When tetragonal ordered PdGe0.5Si0.5 (110) (P4mm) (14.5 Å thick film) is calculated with DFT-r2SCAN, the DOS near E_F (about ±0.2 eV) is 0.228 states/eV per atom.